DFT results

transition-state theory on HSE06-D3(BJ)//r²SCAN+rVV10 run on amorphous SiO2 film surface with an areal OH density of 4.1/nm², bis(ethylcyclopentadienyl)ruthenium adsorbed on a full inhibitor layer of (dimethylamino)dimethyl(3,3,3-trifluoropropyl)silane (bound by SiMe2(C2H4CF3)(NMe2) + H* → SiC5H10F3* + C2H7N; 2.1 per nm²), 1.45 nm² surface unit cell, gas-phase pressure of 10 Pa (remark: not checked against measurements; one patch of a glass that a learned potential made; the slab has a lower form; with estimated vibrations) finished: log10 of the equilibrium fractional coverage by the intact molecule, ignoring reactions (250 °C) = -8.2
transition-state theory on optB88-vdW//r²SCAN+rVV10 run on Si0.5Ge0.5(100) whose mixed Si-Ge dimers bear OH on Si and H on Ge, on alternating sides of the row, MoO2Cl2 adsorbed on a full inhibitor layer of (dimethylamino)trimethylsilane (bound by SiMe3(NMe2) + H* → SiC3H9* + C2H7N; 3.3 per nm²), 1.22 nm² surface unit cell, gas-phase pressure of 10 Pa (remark: not checked against measurements; one random arrangement of the alloy; with estimated vibrations) finished: log10 of the equilibrium fractional coverage by the intact molecule, ignoring reactions (400 °C) = -9.3
transition-state theory on r²SCAN+rVV10 run on Ge(100)-(2×1):H with one H per dimer atom, aniline adsorbed, 1.28 nm² surface unit cell, gas-phase pressure of 10 Pa (remark: not checked against measurements) finished: log10 of the equilibrium fractional coverage by the intact molecule, ignoring reactions (250 °C) = -9.0
transition-state theory on optB88-vdW//r²SCAN+rVV10 run on Mo(110) (clean surface), MoCl5 adsorbed on a full inhibitor layer of hexanethiol (bound by HexSH → C6H13S* + ½ H2; 5.9 per nm²), 1.54 nm² surface unit cell, gas-phase pressure of 10 Pa (remark: not checked against measurements; each molecule is taken to wait as the bound ion; the adsorbed precursor is ionized, so this holds only at about one per cell; with estimated vibrations) finished: log10 of the equilibrium fractional coverage by the intact molecule, ignoring reactions (400 °C) = -3.8
transition-state theory on rev-vdW-DF2//r²SCAN+rVV10 run on F-terminated amorphous HfO2 (6.7 F nm⁻²), HfCl4 adsorbed on a full inhibitor layer of aniline (bound by aniline → aniline*; 3.3 per nm²), less one molecule per cell,, 1.19 nm² surface unit cell, gas-phase pressure of 10 Pa (remark: not checked against measurements; it binds more strongly between the inhibitors; one patch of a glass that a learned potential made; the slab has a lower form; with estimated vibrations) finished: log10 of the equilibrium fractional coverage by the intact molecule, ignoring reactions (250 °C) = -4.6
transition-state theory on rev-vdW-DF2//r²SCAN+rVV10 run on bare TiN(100), trihydrido(trimethylamine)aluminium adsorbed on a full inhibitor layer of butanethiol (bound by BuSH → C4H9S* + ½ H2; 5.6 per nm²), 1.78 nm² cell, gas at 10 Pa (remark: not checked against measurements; the reference layer relaxed to a lower form; with estimated vibrations) finished: log10 of the equilibrium fractional coverage by the intact molecule, ignoring reactions (250 °C) = -10.6
transition-state theory on optB88-vdW//r²SCAN+rVV10 run on Cu(111) (clean surface), tricarbonyl(trimethylenemethane)ruthenium adsorbed on a full inhibitor layer of hexafluoroacetylacetone (enol) (bound by Hhfac → C5HO2F6* + ½ H2; 2.7 per nm²), less one molecule per cell,, 1.48 nm² surface unit cell, gas-phase pressure of 10 Pa (remark: not checked against measurements; the inhibitors move aside, over an unknown barrier; with estimated vibrations) finished: log10 of the equilibrium fractional coverage by the intact molecule, ignoring reactions (250 °C) = -7.0
transition-state theory on rev-vdW-DF2//r²SCAN+rVV10 run on amorphous TiO2 film surface with an areal OH density of 4.1/nm², HfCl4 adsorbed on a full inhibitor layer of trimethoxy(propyl)silane (bound by Si(nPr)(OMe)3 + H* → SiC5H13O2* + CH4O; 2.0 per nm²), 1.46 nm² surface unit cell, gas-phase pressure of 10 Pa (remark: not checked against measurements; it binds more strongly between the inhibitors; one patch of a glass that a learned potential made; with estimated vibrations) finished: log10 of the equilibrium fractional coverage by the intact molecule, ignoring reactions (250 °C) = -2.0
transition-state theory on r²SCAN+rVV10 run on Rh(111) (clean surface), bis(ethylcyclopentadienyl)ruthenium adsorbed on a full inhibitor layer of aniline (bound by aniline → C6H6N* + ½ H2; 3.0 per nm²), 0.99 nm² surface unit cell, gas-phase pressure of 10 Pa (remark: not checked against measurements; crowded by its periodic images; r2SCAN+rVV10's magnetism here may be an artefact; with estimated vibrations) finished: log10 of the equilibrium fractional coverage by the intact molecule, ignoring reactions (250 °C) = -3.9
transition-state theory on rev-vdW-DF2//r²SCAN+rVV10 run on amorphous Al2O3 with 7.2 OH per nm², MoCl5 adsorbed on a full inhibitor layer of phenylphosphonic acid (bound by PhPO3H2 + OH* → PC6H6O3* + H2O; 3.6 per nm²), 1.11 nm² cell, gas at 10 Pa (remark: not checked against measurements; one patch of a glass that a learned potential made; the slab has a lower form; with estimated vibrations) finished: log10 of the equilibrium fractional coverage by the intact molecule, ignoring reactions (400 °C) = -7.3
transition-state theory on r²SCAN+rVV10 run on OH/4H-SiC(0001) (one OH on every first-layer Si), (cyclopentadienyl)tris(dimethylamido)hafnium adsorbed, 0.98 nm² surface unit cell, gas-phase pressure of 10 Pa (remark: not checked against measurements; on the hexagonally stacked one of this polytype's two terraces) finished: log10 of the equilibrium fractional coverage by the intact molecule, ignoring reactions (250 °C) = -8.7
transition-state theory on rev-vdW-DF2//r²SCAN+rVV10 run on Cu2O(100) bearing 5.6 bridging OH per nm², as a model of copper's native oxide, with the product of MoOF4 reacting at O-H* to give O-MoOF3* and HF, H2 adsorbed, 1.43 nm² surface unit cell, gas-phase pressure of 10 Pa (remark: not checked against measurements; the precursor's own reaction is doubtful) finished: log10 of the equilibrium fractional coverage by the intact molecule, ignoring reactions (250 °C) = -7.6
transition-state theory on optB88-vdW//r²SCAN+rVV10 run on bare cubic-phase TaN(100) with a distortion, MoO2Cl2 adsorbed on a full inhibitor layer of (dimethylamino)trimethylsilane (bound by SiMe3(NMe2) → SiC5H14N* + ½ H2; 1.9 per nm²), 1.54 nm² surface unit cell, gas-phase pressure of 10 Pa (remark: not checked against measurements; its electronic state is in doubt; the ideal slab's distortion is peculiar to this cell; with estimated vibrations) finished: log10 of the equilibrium fractional coverage by the intact molecule, ignoring reactions (400 °C) = 0.0
transition-state theory on optB88-vdW//r²SCAN+rVV10 run on Ru(0001) (clean surface), dicobalt hexacarbonyl tert-butylacetylene adsorbed on a full inhibitor layer of butanethiol (bound by BuSH → C4H9S* + ½ H2; 5.7 per nm²), 1.57 nm² surface unit cell, gas-phase pressure of 10 Pa (remark: not checked against measurements; with estimated vibrations) finished: log10 of the equilibrium fractional coverage by the intact molecule, ignoring reactions (250 °C) = -7.1
transition-state theory on rev-vdW-DF2//r²SCAN+rVV10 run on W(110) (clean surface), tetrakis(dimethylamido)hafnium adsorbed on a full inhibitor layer of diethyl disulfide (bound by Et2S2 → 2 C2H5S*; 2.7 per nm²), 1.48 nm² surface unit cell, gas-phase pressure of 10 Pa (remark: not checked against measurements; with estimated vibrations) finished: log10 of the equilibrium fractional coverage by the intact molecule, ignoring reactions (250 °C) = -10.1
transition-state theory on r²SCAN+rVV10 run on amorphous MoO3 with 4.1 OH per nm² (a model of molybdenum's native oxide), H2O adsorbed on a full inhibitor layer of ethanol (bound by EtOH + OH* → C2H5O* + H2O; 3.4 per nm²), 1.46 nm² cell, gas at 10 Pa (remark: this method missed its lab check on layers' densities and losses; one patch of a glass that a learned potential made) finished: log10 of the equilibrium fractional coverage by the intact molecule, ignoring reactions (250 °C) = -7.8
transition-state theory on r²SCAN+rVV10 run on hydroxylated hexagonal La2O3(0001), with 10.0 OH per nm², tetrakis(dimethylamido)hafnium adsorbed, 1.20 nm² cell, gas at 10 Pa (remark: not checked against measurements; includes a rearrangement of the surface; the slab has a lower form; the surface has many forms, and lower ones may exist) finished: log10 of the equilibrium fractional coverage by the intact molecule, ignoring reactions (250 °C) = -2.1
transition-state theory on rev-vdW-DF2//r²SCAN+rVV10 run on wurtzite ZnO(0001) surface hydroxylated with 5.6 OH/nm² at bridging sites, tetrakis(dimethylamido)hafnium adsorbed on a full inhibitor layer of aniline (bound by aniline + OH* → C6H6N* + H2O; 4.9 per nm²), less one molecule per cell,, 1.44 nm² surface unit cell, gas-phase pressure of 10 Pa (remark: not checked against measurements; the polar slab has an unscreened field; with estimated vibrations) finished: log10 of the equilibrium fractional coverage by the intact molecule, ignoring reactions (250 °C) = -10.2
transition-state theory on optB88-vdW//r²SCAN+rVV10 run on wurtzite CoO(0001) with 5.7 bridging OH per nm² (a model of cobalt's native oxide), carrying the product of Mo(CO)6 → Mo(CO)5* + CO, H2 adsorbed, 1.40 nm² surface unit cell, gas-phase pressure of 10 Pa (remark: not checked against measurements; this method nearly closes the oxide's gap) finished: log10 of the equilibrium fractional coverage by the intact molecule, ignoring reactions (250 °C) = -7.7
transition-state theory on ωB97M-V//r²SCAN+rVV10 run on amorphous Si3N4 with 4.3×10¹⁴ cm⁻² NH2 and 4.3×10¹⁴ cm⁻² NH, tricarbonyl(trimethylenemethane)ruthenium adsorbed on a full inhibitor layer of pinacolborane (bound by HBpin + H* → BC6H12O2* + H2; 1.7 per nm²), 1.16 nm² surface unit cell, gas-phase pressure of 10 Pa (remark: not checked against measurements; one patch of a glass that a learned potential made; the slab has a lower form; with estimated vibrations) finished: log10 of the equilibrium fractional coverage by the intact molecule, ignoring reactions (250 °C) = -8.3
transition-state theory on rev-vdW-DF2//r²SCAN+rVV10 run on Si(100)-(2×1):Cl with one Cl per dimer atom, Si3H8 adsorbed, 1.18 nm² surface unit cell, gas-phase pressure of 10 Pa (remark: not checked against measurements) finished: log10 of the equilibrium fractional coverage by the intact molecule, ignoring reactions (250 °C) = -9.7
transition-state theory on rev-vdW-DF2//r²SCAN+rVV10 run on clean NiSi(010) (Pnma setting, b the shortest axis), tetrakis(dimethylamido)hafnium adsorbed on a full inhibitor layer of aniline (bound by aniline → C6H6N* + H*; 2.7 per nm²), less one molecule per cell,, 1.13 nm² surface unit cell, gas-phase pressure of 10 Pa (remark: not checked against measurements; the slab has a lower form; with estimated vibrations) finished: log10 of the equilibrium fractional coverage by the intact molecule, ignoring reactions (250 °C) = -6.5